{"formula": "hexagonal La2O3(0001) hydroxylated to 10.0 OH/nm²", "case": "reaction O-AlCl2* + H2O → O-AlCl(OH)* + HCl (co-reactant's ligand exchange; following O-H* + AlCl3 → O-AlCl2* + HCl; the grafted Al is bonded to one O and one OH of the surface), periodic surface cell, 1.20 nm²", "xc": "ωB97M-V//r2SCAN+rVV10", "remark": "not checked against measurements; other bonds change too", "reaction energy (from the separated reactants to the separated products) [eV]": 0.43, "reaction energy (from the separated reactants to the adsorbed products, before desorption) [eV]": 0.19, "desorption energy of the gaseous product [eV]": 0.24}
{"formula": "elementary step NH* + O* → OH* + N* on RuAl(110) with mixed Al/Ru termination", "xc": "RPBE//rev-vdW-DF2", "remark": "not checked against measurements", "reaction energy (each species adsorbed separately) [eV]": 0.36}
{"formula": "surface step Rh(CH3C(O)CHC(CH2)O)(C2H4)2* → Rh(C2H4)2* + CH3C(O)CHC(CH2)O* on the Rh(100) surface", "xc": "r2SCAN+rVV10//rev-vdW-DF2", "remark": "this method puts whole depositions too far uphill", "reaction energy (each species adsorbed separately) [eV]": -0.76}
{"formula": "the reaction SiI3CH3* → SiI2CH3* + I* on Si/Ti-terminated C54-TiSi2(131) (axes a < b < c)", "xc": "rev-vdW-DF2", "remark": "not checked against measurements; an adsorbate has partly split", "reaction energy (each species adsorbed separately) [eV]": -1.17}